DFT results

At the HSE06 level, Ni3Ca2O8 [C2/m, #12] shows an ion-clamped dielectric constant of 6.11, an index of refraction of 2.47, an optical anisotropy Δn of 0.727, a below-gap reflectance of 0.180 and an electronic polarizability volume of 21.6 Å³ per formula unit.
According to HSE06, CoC4O4·4H2O [C2/c] has an ion-clamped dielectric constant of 2.63, an index of refraction of 1.62, an optical anisotropy Δn of 0.266, a below-gap reflectance of 0.056 and an electronic polarizability volume of 16.0 Å³ per formula unit.
At the HSE06 level, Ag3InAs2O8 [C2/m, #12] shows an ion-clamped dielectric constant of 3.75, an index of refraction of 1.94, an optical anisotropy Δn of 0.044, a below-gap reflectance of 0.102 and an electronic polarizability volume of 21.5 Å³ per formula unit.
At the HSE06 level, SnSrO3 [R-3c, #167] shows an ion-clamped dielectric constant of 3.79, an index of refraction of 1.95, an optical anisotropy Δn of 0.023, a below-gap reflectance of 0.103 and an electronic polarizability volume of 7.63 Å³ per formula unit.
According to HSE06, Ba2S3 [I4_1md, #109] has an ion-clamped dielectric constant of 4.70, an index of refraction of 2.17, an optical anisotropy Δn of 0.058, a below-gap reflectance of 0.136 and an electronic polarizability volume of 18.8 Å³ per formula unit.
According to HSE06, U2K2O7 [P2_1/c, #14] has an ion-clamped dielectric constant of 3.40, an index of refraction of 1.84, an optical anisotropy Δn of 0.188, a below-gap reflectance of 0.088 and an electronic polarizability volume of 19.5 Å³ per formula unit.
According to r2SCAN+U and HSE06, WGa2MnO8 [Cmmm, #65] has an ion-clamped dielectric constant of 5.43, a lattice contribution to the permittivity ε_latt of 44.3, an index of refraction of 2.33, an optical anisotropy Δn of 0.485, a below-gap reflectance of 0.159 and an electronic polarizability volume of 17.4 Å³ per formula unit.
According to HSE06, Rb2(N3)I [P4/mbm] has an ion-clamped dielectric constant of 2.78, an index of refraction of 1.67, an optical anisotropy Δn of 0.125, a below-gap reflectance of 0.063 and an electronic polarizability volume of 13.6 Å³ per formula unit.
At the HSE06 level, NaI3O8 [P-4, #81] shows an ion-clamped dielectric constant of 3.55, an index of refraction of 1.88, an optical anisotropy Δn of 0.171, a below-gap reflectance of 0.094 and an electronic polarizability volume of 21.0 Å³ per formula unit.
According to r2SCAN, Mg2Cu3SbO6 [R-3c, #167] has an ion-clamped dielectric constant of 4.87, a lattice contribution to the permittivity ε_latt of 2.89, an index of refraction of 2.21, an optical anisotropy Δn of 0.202, a below-gap reflectance of 0.142 and an electronic polarizability volume of 19.1 Å³ per formula unit.
According to HSE06, NaGe2VO6 [C2/c] has an ion-clamped dielectric constant of 3.39, an index of refraction of 1.84, an optical anisotropy Δn of 0.056, a below-gap reflectance of 0.087 and an electronic polarizability volume of 12.2 Å³ per formula unit.
At the HSE06 level, perovskite MgKH3 shows an ion-clamped dielectric constant of 3.32, an index of refraction of 1.82, an optical anisotropy Δn of 0.000, a below-gap reflectance of 0.085 and an electronic polarizability volume of 6.62 Å³ per formula unit.
According to HSE06, YLaO3 [C2, #5] has an ion-clamped dielectric constant of 3.66, an index of refraction of 1.91, an optical anisotropy Δn of 0.004, a below-gap reflectance of 0.098 and an electronic polarizability volume of 9.33 Å³ per formula unit.
According to r2SCAN, MgAs2 [I4_122, #98] has an ion-clamped dielectric constant of 9.33, a lattice contribution to the permittivity ε_latt of 3.59, an index of refraction of 3.06, an optical anisotropy Δn of 0.128, a below-gap reflectance of 0.257 and an electronic polarizability volume of 12.7 Å³ per formula unit.
At the r2SCAN level, Ta2Zn3O8 [C2/c, #15] shows an ion-clamped dielectric constant of 4.16, a lattice contribution to the permittivity ε_latt of 9.74, an index of refraction of 2.04, an optical anisotropy Δn of 0.071, a below-gap reflectance of 0.117 and an electronic polarizability volume of 19.5 Å³ per formula unit.
At the r2SCAN level, Na3Ca2BiO6 [Fddd] shows an ion-clamped dielectric constant of 3.52, a lattice contribution to the permittivity ε_latt of 6.98, an index of refraction of 1.88, an optical anisotropy Δn of 0.084, a below-gap reflectance of 0.093 and an electronic polarizability volume of 17.5 Å³ per formula unit.
At the HSE06 level, AgCsF3 [I4/mcm, #140] shows an ion-clamped dielectric constant of 3.56, an index of refraction of 1.89, an optical anisotropy Δn of 0.254, a below-gap reflectance of 0.094 and an electronic polarizability volume of 9.82 Å³ per formula unit.
According to r2SCAN and r2SCAN+rVV10, KHCO3 [P21/c] has an ion-clamped dielectric constant of 2.24, a lattice contribution to the permittivity ε_latt of 2.48, an index of refraction of 1.50, an optical anisotropy Δn of 0.191, a below-gap reflectance of 0.040 and an electronic polarizability volume of 5.08 Å³ per formula unit. In experiments on it, the refractive index is 1.482 (monoclinic, at 589 nm).
At the HSE06 level, Zn2GeF8 [C2/m] shows an ion-clamped dielectric constant of 2.25, an index of refraction of 1.50, an optical anisotropy Δn of 0.013, a below-gap reflectance of 0.040 and an electronic polarizability volume of 8.77 Å³ per formula unit.
At the r2SCAN level, ScBiO3 [R3m, #160] shows an ion-clamped dielectric constant of 4.79, a lattice contribution to the permittivity ε_latt of 10.6, an index of refraction of 2.19, an optical anisotropy Δn of 0.074, a below-gap reflectance of 0.139 and an electronic polarizability volume of 9.77 Å³ per formula unit.
According to HSE06, CdMgSe2 [R3m, #160] has an ion-clamped dielectric constant of 5.05, an index of refraction of 2.25, an optical anisotropy Δn of 0.010, a below-gap reflectance of 0.148 and an electronic polarizability volume of 14.9 Å³ per formula unit.
According to r2SCAN and HSE06, IrTaP3O12 [P1, #1] has an ion-clamped dielectric constant of 3.39, a lattice contribution to the permittivity ε_latt of 6.41, an index of refraction of 1.84, an optical anisotropy Δn of 0.047, a below-gap reflectance of 0.087 and an electronic polarizability volume of 24.1 Å³ per formula unit.
At the r2SCAN and HSE06 level, Gd2SCl4 [C2/c] shows an ion-clamped dielectric constant of 4.14, a lattice contribution to the permittivity ε_latt of 8.64, an index of refraction of 2.03, an optical anisotropy Δn of 0.073, a below-gap reflectance of 0.116 and an electronic polarizability volume of 20.4 Å³ per formula unit.
According to HSE06, AgI [F-43m] has an ion-clamped dielectric constant of 4.41, an index of refraction of 2.10, an optical anisotropy Δn of 0.000, a below-gap reflectance of 0.126 and an electronic polarizability volume of 8.79 Å³ per formula unit. As measured, AgI (F-43m) has an electronic permittivity of 4.72 (zinc blende) and a refractive index of 2.22 (sphalerite, at 589 nm). As measured, AgI (iodyrite, P63mc) has a size of the birefringence of 0.01 (single crystal, at 589 nm).